First-principles data

ZnTi2Sb3 (space group P-4m2, No. 115), Cd on the Zn site, 1 in 4 / DFT (r2SCAN) / substitution energy 0.58 eV
Al5InAs6 (space group C2, No. 5), Cd on the In site, 1 in 4 / PBEsol+D3 (remark: doubtful: it includes the strain energy of another functional's geometry) / substitution energy 0.93 eV
ordered Pb4SnSe2.5Te2.5 (space group P1, No. 1), Sb on the Te site (site 2 of 5), 1 in 10 / DFT (r2SCAN) (remark: doubtful: it includes the strain energy of another functional's geometry) / substitution energy 1.38 eV
ZrYN2 (space group P4/mmm, No. 123), Ti on the Y site, 1 in 8 / DFT (LDA) (remark: doubtful: it includes the strain energy of another functional's geometry) / substitution energy 0.30 eV
MoTaSiC3 (space group P3m1, No. 156), Ge on the C site (next to 3 Mo and 1 Ta), 1 in 12 / r²SCAN+SOC / substitution energy 0.84 eV
Tl2GeSe3 (space group P-1), S substituting for Se (site 2 of 3), 1 in 18 / hybrid DFT (HSE06) / substitution energy -0.02 eV
Pd4Ti3 (space group R-3, No. 148), Cu on the Pd site (8-fold site), 1 in 16 / MACE-MPA-0 (machine-learned potential) / substitution energy 0.72 eV
Hf2ZrSeTe5 (space group P3m1), Nb substituting for Hf (next to 6 Te), 1 in 8 / PET-OMAD-S (machine-learned potential) (remark: doubtful: it includes the strain energy of another functional's geometry) / substitution energy 1.36 eV
SnPb3Se2Te2 (space group P4mm, No. 99), In on the Sn site, 1 in 4 / optB88-vdW (remark: doubtful: it includes the strain energy of another functional's geometry) / substitution energy 0.19 eV
C15 Co2Ti (space group Fd-3m, No. 227), Cr on the Ti site, 1 in 8 / SevenNet-0 (machine-learned potential) / substitution energy 1.22 eV
NiAs-type TiSe (space group P63/mmc), Cd substituting for Ti, 1 in 18 / r²SCAN+SOC / substitution energy 2.47 eV
Zr5Pb3 (space group P63/mcm), Sn substituting for Pb, 1 in 12 / MACE-MPA-0 (machine-learned potential) / substitution energy -0.83 eV
BaH4O2Br2 (space group C2/c, No. 15), S on the O site, 1 in 16 / DFT (LDA) (remark: doubtful: it includes the strain energy of another functional's geometry) / substitution energy 3.69 eV
Pd2Ca3 (space group R-3, No. 148), La on the Ca site (14-fold site), 1 in 18 / SevenNet-0 (machine-learned potential) / substitution energy -0.18 eV
ordered In0.75Al0.25As0.5Sb0.5 (space group Cm, No. 8), Te on the Sb site (site 3 of 4), 1 in 8 / PET-MAD-S 1.6 (machine-learned potential) / substitution energy -0.53 eV
BiNiBa2O6 (space group Fm-3m, No. 225), Mn on the Ni site, 1 in 4 / hybrid DFT (HSE06) (remark: doubtful: it includes the strain energy of another functional's geometry) / substitution energy -4.21 eV
zirconium tritelluride (space group P21/m, No. 11), Ti on the Zr site, 1 in 8 / HSE06+D3(BJ) / substitution energy 1.12 eV
Sc2SiTe (space group R-3m, No. 166), As on the Si site, 1 in 7 / DFT (LDA) (remark: doubtful: it includes the strain energy of another functional's geometry) / substitution energy -1.93 eV
Ga2AlN3 (space group Pm), In substituting for Al (site 2 of 2), 1 in 8 / MACE-MPA-0 (machine-learned potential) / substitution energy 3.30 eV
Al5Cr (space group C2/c, No. 15), Ga on the Al site (next to 9 Al and 3 Cr), 1 in 30 / DFT-PBEsol / substitution energy 0.19 eV
MgHg5SeTe5 (space group P1), Sb substituting for Te (site 2 of 5), 1 in 15 / MACE-MPA-0+D3(BJ) (machine-learned potential) / substitution energy 0.73 eV
Ti3Ni4 (space group R-3), Lu substituting for Ti, 1 in 12 / hybrid DFT (HSE06) / substitution energy 0.25 eV
Nb5Te4 (space group I4/m, No. 87), Zn on the Nb site (12-fold site), 1 in 25 / DFT (LDA) (remark: doubtful: it includes the strain energy of another functional's geometry) / substitution energy 2.76 eV
SrLaAuSTe2 (space group Cmcm), K substituting for Sr, 1 in 6 / mBEEF (remark: doubtful: it includes the strain energy of another functional's geometry) / substitution energy 1.62 eV
Ga2CuSc (space group P4/mmm, No. 123), Hf on the Sc site, 1 in 8 / DFT-PBEsol / substitution energy 0.10 eV
In2Au (space group Fm-3m, No. 225), Bi on the In site, 1 in 16 / DFT-PBEsol (remark: doubtful) / substitution energy 0.45 eV
Pb4Sn3S2Te5 (space group P1), Al substituting for Sn (next to 3 S and 3 Te), 1 in 6 / DFT (r2SCAN) / substitution energy -0.28 eV
discandium carbide (space group P-3m1, No. 164), Fe on the Sc site, 1 in 18 / TM / substitution energy 1.70 eV
BiSnCu (space group F-43m, No. 216), Al on the Sn site, 1 in 8 / DFT (LDA) (remark: doubtful: it includes the strain energy of another functional's geometry) / substitution energy -0.07 eV
SrNi4O8 (space group R-3m), Ge substituting for O (site 2 of 2), 1 in 16 / vdW-DF2 (remark: doubtful: it includes the strain energy of another functional's geometry) / substitution energy -0.26 eV
GaRh3Y2Ge4 (space group P-4m2, No. 115), Cd on the Ga site, 1 in 4 / hybrid DFT (HSE06) / substitution energy 0.62 eV
ordered Cd0.25Hg0.5Zn0.25Te (space group P-42m, No. 111), Sb on the Zn site, 1 in 4 / MACE-MPA-0 (machine-learned potential) / substitution energy 1.84 eV